First-principles data

[BEEF-vdW] InPd₄Sr (F4̄3m), neutral strontium antisite on the indium site, relative to the pure elements, supercell of 24 atoms: E_f = -0.76 eV
[PET-OMat-S+D3(BJ) (machine-learned potential)] WMoSSe3 (P21/m), neutral S-on-W antisite, 24-atom cell, from the pure elements: E_f = 4.48 eV
[SCAN+rVV10] HfZrSe3Te (Pm), neutral Hf interstitial, 24-atom cell, from the pure elements (remark: doubtful: it includes the strain energy of another functional's geometry): E_f = -0.85 eV
[r²SCAN+D3(BJ)] Cu₂OSc₆ (P2₁/c), neutral interstitial hydrogen, relative to the pure elements, supercell of 36 atoms: E_f = -0.67 eV
[r²SCAN-L] Hf₂Se₃ (R3̄), neutral interstitial hydrogen, 30-atom simulation cell, Se-rich chemical potentials (remark: doubtful: it includes the strain energy of another functional's geometry): E_f = 0.19 eV
[MACE-MPA-0 (machine-learned potential)] HfMgPt₁₄ (P4/mmm), neutral hafnium antisite on the platinum site (site 1 of 5), relative to the pure elements, supercell of 32 atoms: E_f = -4.17 eV
[r2SCAN] ordered Sr₀.₅Ca₀.₅O (P4/mmm), neutral vacancy on the oxygen sublattice (next to 4 Ca and 2 Sr), relative to the pure elements, supercell of 32 atoms: E_f = 6.88 eV
[PET-MAD-S 1.6 (machine-learned potential)] Ba₂InOSr (P4/mmm), neutral vacancy on the indium sublattice, relative to the pure elements, supercell of 40 atoms: E_f = 1.59 eV
[LDA] NbS₄W (P6̄m2), neutral vacancy on the tungsten sublattice, relative to the pure elements, supercell of 24 atoms (remark: doubtful: it includes the strain energy of another functional's geometry): E_f = 6.48 eV
[r²SCAN+SOC] CaPPt (P3̄m1), neutral vacancy on the phosphorus sublattice, relative to the pure elements, supercell of 54 atoms (remark: doubtful: it includes the strain energy of another functional's geometry): E_f = 3.50 eV
[PBEsol] CdCu₄Yb (F4̄3m), neutral interstitial hydrogen, relative to the pure elements, supercell of 24 atoms: E_f = 0.18 eV
[r2SCAN] Bi₃Yb₄ (I4̄3d), neutral vacancy on the ytterbium sublattice, 28-atom simulation cell, Yb-rich chemical potentials (remark: doubtful): E_f = 2.55 eV
[HSE06] AuCaCuLa (F4̄3m), neutral lanthanum antisite on the gold site, relative to the pure elements, supercell of 32 atoms (remark: doubtful: it includes the strain energy of another functional's geometry): E_f = 3.37 eV
[SevenNet-0 (machine-learned potential)] PbBPO5 (P3121), neutral Li interstitial, 24-atom cell, from the pure elements: E_f = -0.84 eV
[MACE-MPA-0 (machine-learned potential)] AuC₂SnZr₄ (P6̄m2), neutral vacancy on the tin sublattice, relative to the pure elements, supercell of 32 atoms: E_f = 2.07 eV
[r²SCAN+D3(BJ)] 1T-SSeSn, neutral vacancy on the sulfur sublattice, relative to the pure elements, supercell of 27 atoms (remark: doubtful: it includes the strain energy of another functional's geometry): E_f = 2.07 eV
[optB88-vdW] Y2Au3Al4Sn (P-4m2), neutral Al-on-Y antisite, 40-atom cell, from the pure elements (remark: doubtful: it includes the strain energy of another functional's geometry): E_f = 3.29 eV
[PBEsol] CaLa₂Se₄ (P2/m), neutral vacancy on the lanthanum sublattice (site 2 of 2), relative to the pure elements, supercell of 28 atoms: E_f = 8.30 eV
[vdW-DF2] CuNpOP (P4/nmm), neutral vacancy on the oxygen sublattice, relative to the pure elements, supercell of 32 atoms (remark: doubtful: it includes the strain energy of another functional's geometry): E_f = 4.67 eV
[r²SCAN+D3(BJ)] CuSe₇SiY₃ (P6₃), neutral selenium self-interstitial, relative to the pure elements, supercell of 24 atoms: E_f = 2.13 eV
[LDA] tritin tetraoxide (Pbam), neutral vacancy on the oxygen sublattice (site 2 of 2), 42-atom simulation cell, Sn-rich chemical potentials (remark: doubtful: it includes the strain energy of another functional's geometry): E_f = 1.58 eV
[PBEsol] F₆NaRhSr (P312), neutral interstitial copper, relative to the pure elements, supercell of 27 atoms: E_f = 2.48 eV
[r2SCAN] Y2IrNi3As4 (P-4m2), neutral As-on-Ni antisite (4-fold site), 30-atom cell, from the pure elements: E_f = 1.28 eV
[SevenNet-0 (machine-learned potential)] iridium(VI) oxide (R3̄c), neutral oxygen self-interstitial, 32-atom simulation cell, O-rich chemical potentials: E_f = 1.58 eV
[PET-OMat-S (machine-learned potential)] Au₂SnTi (P4/mmm), neutral titanium antisite on the gold site, relative to the pure elements, supercell of 32 atoms: E_f = -0.25 eV
[r2SCAN] Hf₅In₃ (Cmmm), neutral vacancy on the hafnium sublattice (site 2 of 3), 32-atom simulation cell, In-rich chemical potentials: E_f = 1.58 eV
[HSE06] TiMo5PtAl (Pmm2), neutral Mo-on-Pt antisite, 32-atom cell, from the pure elements (remark: doubtful: it includes the strain energy of another functional's geometry): E_f = 1.12 eV
[PBEsol] Ta2CrPd9 (P4/mmm), neutral B interstitial, 24-atom cell, from the pure elements: E_f = 1.18 eV
[r²SCAN+SOC] Mg2AgGa8 (P4/mmm), neutral Ga vacancy (site 2 of 3), 33-atom cell, from the pure elements (remark: doubtful: it includes the strain energy of another functional's geometry): E_f = 0.37 eV
[r²SCAN+SOC] N₆Nb₄TaV (R3), neutral vanadium antisite on the tantalum site, relative to the pure elements, supercell of 48 atoms: E_f = 0.33 eV
[HSE06] Al₂B₄N₃P₃ (C222), neutral vacancy on the nitrogen sublattice (next to 2 B), relative to the pure elements, supercell of 48 atoms (remark: doubtful: it includes the strain energy of another functional's geometry): E_f = 3.88 eV
[HSE06] N₃Nb₂Zr (P6̄m2), neutral niobium antisite on the zirconium site, relative to the pure elements, supercell of 48 atoms (remark: doubtful: it includes the strain energy of another functional's geometry): E_f = 1.06 eV